gaseous SiCl3(NEtMe) (name: trichloro(ethylmethylamino)silane) was studied in ωB97X-D3(BJ), where its Hirshfeld charge on Si equals 0.38 e, its minimum Hirshfeld charge on a single Cl atom equals -0.13 e, its Hirshfeld charge of the most positive chlorine atom equals -0.10 e and its Hirshfeld group charge of the methylethylamido (NMeEt) ligand equals -0.04 e.

gaseous SiFCl⁻ (doublet, anion of: chlorofluorosilylene) was studied in ωB97X-D3(BJ), where its Hirshfeld charge on Si equals -0.31 e, its Hirshfeld charge on F equals -0.30 e, its Hirshfeld charge on Cl equals -0.39 e, its Hirshfeld atomic spin population of silicon equals 0.86, its Hirshfeld atomic spin population of fluorine equals 0.06 and its Hirshfeld atomic spin population of chlorine equals 0.08.

gaseous Si(NsBu2)⁻ (triplet, anion of: (di-sec-butylamido)silicon) was studied in ωB97X-D3(BJ) (remark: a ground state's spin is unsure), where its Hirshfeld charge on Si equals -0.50 e, its Hirshfeld charge on the di-sec-butylamido ligand equals -0.50 e, its Hirshfeld atomic spin population of silicon equals 1.58 and its Hirshfeld spin population on the di-sec-butylamido ligand equals 0.42.

gaseous SiH3(OtBu) (name: (tert-butoxy)silane) was studied in ωB97X-D3(BJ), where its Hirshfeld charge on Si equals 0.36 e, its partial charge (Hirshfeld) per terminal H on the central Si equals -0.09 e and its net charge on the t-BuO group from Hirshfeld population analysis equals -0.11 e.

gaseous SiMe2Br⁺ (singlet, cation of: bromodimethylsilicon) was studied in ωB97X-D3(BJ), where its Hirshfeld charge on Si equals 0.64 e, its net charge on each methyl ligand from Hirshfeld population analysis equals 0.12 e and its Hirshfeld charge on Br equals 0.13 e.

gaseous Si(NMe2)2(OiPr)⁻ (singlet, anion of: bis(dimethylamido)(isopropoxo)silicon) was studied in ωB97X-D3(BJ), where its Hirshfeld charge on Si equals 0.03 e, its minimum q_Hirshfeld among the NMe₂ ligands equals -0.35 e, its highest net Hirshfeld charge of any dimethylamide ligand equals -0.33 e and its net Hirshfeld charge on the OiPr ligand equals -0.34 e.

gaseous SiHFI2 (name: fluorodiiodosilane) was studied in ωB97X-D3(BJ), where its Hirshfeld charge on Si equals 0.32 e, its Hirshfeld charge on H equals -0.05 e, its Hirshfeld charge on F equals -0.19 e and its per-atom I Hirshfeld charge equals -0.04 e.

Within ωB97X-D3(BJ), gaseous SiH2Cl2⁻ (doublet, anion of: dichlorosilane (DCS)) is found to have a Hirshfeld charge on Si of 0.04 e, a per-atom H Hirshfeld charge of -0.11 e, a per-atom Cl Hirshfeld charge of -0.41 e, a Hirshfeld atomic spin population of silicon of 0.64, a Hirshfeld spin on each H of 0.03 and a Hirshfeld spin on each Cl of 0.15.